First-principles data

According to hybrid DFT (HSE06), Re substituting for Hf (ReHf) in monoclinic hafnia (P2₁/c) (in its lowest form at each charge) (remark: the supercell may bias an open shell's anisotropy; not checked against measurements) has a strain derivative of the defect formation energy, dE_f/dε, for biaxial tension in the (001) plane, q = +1, EF at the VBM of 109 meV/% and a strain derivative of the defect formation energy under uniaxial tension along [100], charge state +1, Fermi level at the VBM of 56 meV/%.
According to r2SCAN+rVV10, a bilayer of α-In2Se3-type Ga2Se3 (fourfold side down) on α-In2Se3-type Ga2Se3 (fourfold side up) in AcBbA BaAcB stacking (sites lettered from the bottom, anions in capitals) (remark: not checked against measurements) has a VBM energy at 0.32 of the Γ→M path referenced to the vacuum level above of -6.371 eV, a projected weight of the highest-energy valence band state on layer 1 from the bottom of 50 %, a projected weight of the highest-energy valence band state on layer 2 from the bottom of 50 %, a zone-center conduction-band minimum (CBM) measured from the upper-surface vacuum level of -5.103 eV, a layer 1 contribution to the CBM (layers counted from the bottom) of 50 % and a layer 2 contribution to the CBM (layers counted from the bottom) of 50 %.
According to PBEsol on r2SCAN geometries, Si solute atom at an Rh lattice site, coherent TB on (111), in Rh (rhodium metal) (Fm-3m) (remark: not checked against measurements) has a ΔE_seg (site adjacent to the fault plane, nearest position, negative = segregation favored) of -0.069 eV and a minimum segregation energy among sites near the fault, negative if attractive of -0.066 eV.
At the rev-vdW-DF2//r2SCAN+rVV10 level, the reaction Zr(CH3)2* + 2 F* → ZrF2(CH3)2(g) at the added Zr atom (originally bonded to 6 F) on β-ZrF4(100) with one added ZrF4 unit (1.54 nm² cell) (remark: not checked against measurements) shows an E_des of the etch product of 1.24 eV.
At the TASK on r2SCAN+rVV10 geometries level, a shorted TiN/PbTiO₃/TiN ferroelectric capacitor (tetragonal P4mm film, all layers (001)-oriented) (17 cation planes thick, ending in PbO, rock-salt TiN strained to fit the film, abrupt single-domain model) (remark: the same calculation in HSE06 missed its lab check; the electrode is strained by up to 8.1%; carriers spilled into the film in r2SCAN+rVV10, so barriers and fields reflect a pinned band edge, not the interface) shows an electron Schottky barrier height with polarization pointing away from the interface of -0.11 eV, an n-type SBH (polarization into the interface) of -0.03 eV, a φBp at the interface where P points from the electrode into the film of 2.65 eV and a p-type Schottky barrier with polarisation pointing towards the interface of 2.58 eV.
At the r2SCAN+rVV10 level, the reaction Ge-S + HF → Ge-F + H-S of one molecule with one Ge-S bond in amorphous GeS2 (at one 2.27 Å bond picked as typical, with the attacked Ge bonded to 4 S, and the leaving S to 2 Ge at an angle of 82° to the bond) (remark: a learned potential made the glass) shows a theoretical band gap at Γ of the host cell before the molecule is added of 1.73 eV, a theoretical HOMO–LUMO gap of the reactant-complex cell at Γ of 1.65 eV, a theoretical transition-state band gap at Γ of 1.61 eV and a theoretical Γ-point band gap of the product supercell of 1.69 eV.
According to rev-vdW-DF2, O-precovered Mo(110) (9.1 O per nm²) with adsorbed Mo(CO)₆ (1.75 nm² cell) has a nearest-neighbour distance from adsorbate Mo to surface Mo of 2.83 Å, a closest C(ads)–Mo(surf) contact of 2.18 Å, a closest O(ads)–Mo(surf) contact of 2.15 Å, a largest Mo-C bond length inside the adsorbate of 2.13 Å and a largest C-O bond length inside the adsorbate of 1.34 Å.
According to scalar-relativistic LDA, an isolated pair of neutral Co and Zn atoms (lowest electronic state found, head-on collision, by centre-of-mass energy) (remark: not checked against measurements) has a turning-point distance for a collision energy of 1 eV of 1.774 Å, a turning-point distance for a collision energy of 3 eV of 1.652 Å, a turning-point distance for a collision energy of 10 eV of 1.435 Å, a turning-point distance for a collision energy of 30 eV of 1.212 Å, a turning-point distance for a collision energy of 100 eV of 0.968 Å and a turning-point distance for a collision energy of 300 eV of 0.750 Å.
According to scalar-relativistic Hartree-Fock, a single gas-phase pair of neutral Xe and Hg atoms (lowest electronic state found, classical scattering by the repulsive part of the potential, by centre-of-mass energy) (remark: not checked against measurements) has a momentum-transfer cross section at 100 eV of 6.19 Å², a momentum-transfer cross section at 300 eV of 4.03 Å², a momentum-transfer cross section at 1000 eV of 2.35 Å² and a momentum-transfer cross section at 3000 eV of 1.31 Å².
At the ωB97M-V//ωB97X-D3(BJ) level, the dissociation of rearranged InOBr⁺ into InBr and O⁺ in the gas phase (remark: not checked against measurements) shows a dissociation energy at 0 K of 7.36 eV.
According to optB86b-vdW, 2L-SnS₂ (antiparallel, AbC AcB → AbC BaC sliding) (under a vertical pressure of 2 GPa, sites lettered from the bottom, anions in capitals) (remark: not checked against measurements) has a lattice constant a (taken from the isolated layer and kept fixed) of 3.669 Å, a change in the electrostatic potential step (top vacuum minus bottom vacuum) of -76.0 mV, a switchable 2D sheet polarization (half the size of the change in dipole per area normal to the plane) of 0.336 pC/m, a single-layer 2D elastic constant C11 of 73.3 N/m and a single-layer 2D elastic constant C12 of 17.4 N/m.
According to DFT (PBEsol), the Σ21 (4-21)[11-2] symmetric tilt grain boundary in rock-salt TiC (remark: not checked against measurements) has a σGB (grain boundary energy) of 2.566 J m-2.
According to rev-vdW-DF2, an ordered monolayer of the alkene C12H7F17 (Si-H* + R-CH=CH2 → Si-CH2CH2R*, R = 1H,1H,2H,2H-perfluorodecyl) on (111) face of Si with one Si–H bond per top-layer atom (2.61 molecules per nm², 1 per cell) (remark: not checked against measurements) has a reaction energy per molecule relative to the uncoated surface and gas-phase molecules (negative = favorable) of -2.03 eV and a monolayer formation energy per unit area from the uncoated surface and the gas (negative if favourable) of -5.3 eV/nm².
According to LAK on r2SCAN geometries, a Ga atom (neighbours O at 1.82, 1.85 and 1.94 Å; H at 1.64 Å; nearest metal Ga at 2.92 Å; 1.64 Å from the defect) at an O vacancy holding one H (charge 0; as H on metal; the missing O was bonded to 2 Ga and 1 Zn; nearest metals Ga at 1.8 Å, Zn at 2.0 Å, Ga at 2.9 Å, Zn at 3.0 Å and Zn at 3.1 Å) in amorphous oxide of Ga and Zn in the atomic ratio 1:1 (remark: a learned potential made the glass; this form is never the stable one in HSE06) has a s-orbital spin population in the atom's PAW sphere of 0.006 electrons, an on-site p spin magnetisation within the PAW radius of 0.010 electrons and a d-orbital spin population in the atom's PAW sphere of 0.001 electrons.
According to DFT (PBEsol), Si substituting for Al at the coincidence interface of RuAl(110) with Si-terminated 3C-SiC(111) (one solute atom per 1.64 nm², matched at 13:20 surface cells, rotated by 16.1°, SiC strained by 0.8% and -1.3%) (remark: the same calculation in r2SCAN missed its lab check; an idealized interface, with no sites tried inside the SiC) has a Rice-Wang strengthening energy per solute atom (positive = strengthening, negative = embrittling), solute remaining on the RuAl surface of 0.13 eV.
At the DFT (r2SCAN) level, the 96 O atoms in a-InGaZnO (In:Ga:Zn = 5:1:3) (defect-free, quenched sample 2) (remark: not checked against measurements; a learned potential made the glass) shows an initial-state contribution to the oxygen 1s binding-energy shift, averaged over the 24 sites bonded to 3 indium and 1 zinc atoms and referenced to the average of all oxygen sites of -0.01 eV, an initial-state contribution to the oxygen 1s binding-energy shift, averaged over the 3 sites bonded to 3 indium and 2 zinc atoms and referenced to the average of all oxygen sites of 0.14 eV, an initial-state ΔBE(O 1s), avg. of the 8 atoms bonded to 4 In vs. avg. of all O of 0.09 eV, an initial-state ⟨ΔEB⟩ for O 1s (5 sites coordinated by 1 In, 1 Ga and 1 Zn, relative to ⟨EB⟩ of all O sites) of -0.06 eV, an initial-state ⟨ΔEB⟩ for O 1s (3 sites coordinated by 1 In, 1 Ga and 2 Zn, relative to ⟨EB⟩ of all O sites) of 0.08 eV and an initial-state contribution to the oxygen 1s binding-energy shift, averaged over the 3 sites bonded to 1 indium and 3 zinc atoms and referenced to the average of all oxygen sites of -0.04 eV.